1. Si_Ru in a-Ru80P20, averaged over the different sites: r2SCAN (remark: not checked against measurements; a learned potential made the glass) E_f of the substitutional defect relative to bulk Si and bulk Ru -1.14 eV
2. one Sn atom filling a single Ru vacancy in the uppermost plane of the Al/Ru-terminated RuAl (110) facet: RPBE on rescaled rev-vdW-DF2 geometries (remark: the same calculation in rev-vdW-DF2 missed its lab check on pure metals) energy change on replacing one ruthenium atom with tin (source: solid α-tin, sink: solid ruthenium) -0.86 eV, solute segregation energy (zero at the corresponding site 4.2 Å deep, negative where this site is more stable) -2.33 eV
3. substitutional Nb at the Mo site 2.4 Å below the Si-terminated (10-11) surface of hexagonal MoSi2: RPBE on rescaled rev-vdW-DF2 geometries (remark: the same calculation in rev-vdW-DF2 missed its lab check on pure metals) formation energy of substitutional Nb on the Mo site (referenced to the elemental solids) 0.05 eV, solute segregation energy (zero at the corresponding site 4.6 Å deep, negative where this site is more stable) 0.20 eV
4. Zn in place of one Ru atom 4.4 Å below the Ru(10-11) surface: rev-vdW-DF2 (remark: this method missed its lab check on pure metals) formation energy of substitutional Zn on the Ru site (referenced to the elemental solids) 0.50 eV
5. B_W in a-W39Si23N38, averaged over the different sites: r2SCAN (remark: not checked against measurements; a learned potential made the glass) E_f of the substitutional defect relative to bulk B and bulk W 0.58 eV
6. Pd_Ti in a-Ru50Ti50, averaged over the different sites: PBEsol on r²SCAN geometries (remark: not checked against measurements; a learned potential made the glass; only 1 site gave a value) E_f of the substitutional defect relative to bulk Pd and bulk Ti 0.49 eV
7. Ta in place of one Ti atom 4.2 Å below the Si-terminated C49-TiSi2(021) surface, axes a < c < b: BEEF-vdW on rescaled rev-vdW-DF2 geometries (remark: the same calculation in rev-vdW-DF2 missed its lab check on pure metals; the real surface would probably be partly covered by its own adatoms) formation energy of substitutional Ta on the Ti site (referenced to the elemental solids) 0.48 eV, solute segregation energy (zero at the corresponding site 4.5 Å deep, negative where this site is more stable) -0.07 eV
8. Si-terminated Mo3Si(110) slab with Rh substituted at one Si site 3.2 Å below the surface: rev-vdW-DF2 (remark: this method missed its lab check on pure metals) formation energy of substitutional Rh on the Si site (referenced to the elemental solids) 1.15 eV
9. Hf-doped ferromagnetic Ni(100) (one Ni site substituted, 5.2 Å below the surface): BEEF-vdW on rescaled rev-vdW-DF2 geometries (remark: the same calculation in rev-vdW-DF2 missed its lab check on pure metals) substitution energy ΔE_sub (Hf source: solid Hf, Ni sink: bulk ferromagnetic Ni) -1.21 eV
10. one palladium atom incorporated on the titanium sublattice of Al3Ti at 1.3 Å below the aluminum-terminated (110) face: r²SCAN+rVV10 on rescaled rev-vdW-DF2 geometries (remark: the same calculation in rev-vdW-DF2 missed its lab check on pure metals) formation energy of substitutional Pd on the Ti site (referenced to the elemental solids) 0.28 eV, solute segregation energy (zero at the corresponding site 4.0 Å deep, negative where this site is more stable) 0.24 eV
11. Ir substituted for one Ti atom 2.2 Å below the TiN(100) surface: rev-vdW-DF2 (remark: this method missed its lab check on pure metals) formation energy of substitutional Ir on the Ti site (referenced to the elemental solids) 6.48 eV, solute segregation energy (zero at the corresponding site 4.2 Å deep, negative where this site is more stable) -0.44 eV
12. substitutional Ir at a site 1.8 Å below the Rh(100) surface: r²SCAN+rVV10 on rescaled rev-vdW-DF2 geometries (remark: the same calculation in rev-vdW-DF2 missed its lab check on pure metals) formation energy of substitutional Ir on the Rh site (referenced to the elemental solids) -0.11 eV, solute segregation energy (zero at the corresponding site 3.7 Å deep, negative where this site is more stable) -0.04 eV
13. substitutional Rh at a site 3.0 Å below the Mo(100) surface: RPBE on rescaled rev-vdW-DF2 geometries (remark: the same calculation in rev-vdW-DF2 missed its lab check on pure metals) formation energy of substitutional Rh on the Mo site (referenced to the elemental solids) 0.58 eV, solute segregation energy (zero at the corresponding site 4.6 Å deep, negative where this site is more stable) 0.22 eV
14. P on Ta's site in amorphous Ru50Ta50, mean over sites: r2SCAN (remark: not checked against measurements; a learned potential made the glass; only 2 sites gave a value) E_f of the substitutional defect relative to bulk P and bulk Ta -0.02 eV
15. P_Ru in a-Ru37Ta37N26, averaged over the different sites: RPBE on r²SCAN geometries (remark: not checked against measurements; a learned potential made the glass; only 2 sites gave a value) E_f of the substitutional defect relative to bulk P and bulk Ru -0.77 eV
16. single Ru-for-Al substitution in the terminating Al plane of NiAl(100): r²SCAN+rVV10 on rescaled rev-vdW-DF2 geometries (remark: the same calculation in rev-vdW-DF2 missed its lab check on pure metals; the clean slab may be magnetic) formation energy of substitutional Ru on the Al site (referenced to the elemental solids) 1.02 eV